| crystal | space group | case | functional | remark | result |
|---|---|---|---|---|---|
| CuNb2Ti | P4mm | (1 1 0) surface plane, 9.2 Å film | optB88-vdW | doubtful: it includes the strain energy of another functional's geometry | E_surf 2.20 J/m^2 |
| Zr2SiGeO8 | I-4m2 | - | DFT-PBEsol | - | compression modulus 212 GPa |
| PdBaAsO5 | C2/c | Te atom occupying an As lattice site (Te(As)), 1 in 4 | r2SCAN+rVV10 | doubtful | net magnetic moment of the simulation cell (spin only) 0.000 Bohr magnetons; highest spin magnetic moment among all atomic sites 0.000 Bohr magnetons |
| ZnTi2Ge3 | - | (110) thin film, about 8 Å thick (on the ordered crystal's own axes) | DFT-PBEsol | - | work function φ 4.28 eV |
| InAg2Sr2 | C2/c | (1 0 0) surface plane, 10.3 Å film | DFT (LDA) | - | work function φ 2.78 eV |
| La6SbBi5 | C2/m | (0 1 0) surface plane, 20.8 Å film | r2SCAN+D4 | - | density of states N(E) averaged over approximately EF ± 0.2 eV 0.185 states/eV per atom |
| Sc4Se3S3 | C2/m | - | DFT (LDA) | - | computed electronic band gap 1.20 eV |
| InTi5 | Cmmm | (0 1 0) surface plane, 12.5 Å film | HSE12s | - | computed electronic band gap 0.00 eV |
| ZrRb2Cl4Br2 | C2/m | - | DFT-r2SCAN | doubtful | electron effective mass 1.95 m_0 |
| In4Sb4Se3S | Cm | - | r2SCAN+D3(BJ) | - | formation energy -0.43 eV per atom |
| Al3AuY3Si2 | P31m | - | r2SCAN+SOC | - | density of states N(E) averaged over approximately EF ± 0.4 eV 0.423 states/eV per atom |
| GaV4GeC2 | P-6m2 | (11-20) surface plane, 4.4 Å film | DFT-HSE06 | - | density of states N(E) averaged over approximately EF ± 0.2 eV 0.163 states/eV per atom |
| Sn4Ir4In2Ca | - | (001) thin film, about 14 Å thick (on the ordered crystal's own axes), with Ge for the outermost Sn | DFT (LDA) | - | work function φ 5.04 eV |
| Ag2CdSnS3Se | Cm | - | DFT-r2SCAN | - | electron effective mass 0.10 m_0 |
| LaPdGeP | P4/nmm | (100) surface, 10.4 Å film | DFT-HSE06 | - | work function φ 3.66 eV |
| NiRh2Ge | Fm-3m | (1 1 0) surface plane, 4.2 Å film | PBEsol+DMFT | - | largest local d moment surviving at long times in the paramagnet 0.616 Bohr magnetons; max. instantaneous d moment 1.209 Bohr magnetons; quasiparticle mass enhancement 1.971 |
| B2 TiBe | - | - | HISS | - | computed occupied-unoccupied gap 0.000 eV |
| Zn2Hg2MgTe5 | Cm | neutral Zn vacancy (V(Zn)) (site 2 of 2), 30-atom cell | DFT-HSE06 | doubtful: the run may have ended in a false, metastable or unconverged electronic or spin state | computed max. energy gap near EF 0.941 eV; computed occupied-unoccupied gap 0.000 eV |
| Ir2Si | Pnma | Cu substituting for Si, 1 in 8 | DFT-HSE06 | doubtful: it includes the strain energy of another functional's geometry | substitution energy E_sub 2.62 eV |
| FeVSb | P6_3/mmc | - | HSE12s | - | computed electronic band gap 0.00 eV |
| Cs4ClI3 | Cmmm | - | DFT-r2SCAN | - | unit-cell parameter a 10.77 Å; unit-cell parameter b 15.20 Å; lattice parameter c 5.369 Å |
| Al3GaIn3P7 | Cm | neutral P vacancy (V(P)) (site 7 of 7), 42-atom cell | DFT-HSE06 | - | computed max. energy gap near EF 0.477 eV; computed occupied-unoccupied gap 0.000 eV |
| CuRu2NbTa2 | P4mm | - | DFT-PBEsol | - | density of states N(E) averaged over approximately EF ± 0.2 eV 0.757 states/eV per atom; arithmetic mean of the Voigt and Reuss shear moduli 71.35 GPa; VRH Young's modulus 194.1 GPa; single-crystal elastic constant C11 355.3 GPa; single-crystal elastic constant C12 169.9 GPa; single-crystal elastic constant C13 197.7 GPa |
| Ge3Te4 | C2/m | (0 1 0) surface plane, 9.9 Å film | DFT-PBEsol | doubtful: the cells may differ in a second way, such as a distortion that only some of them made, so their differences needn't come from the stated change | work function φ 4.61 eV |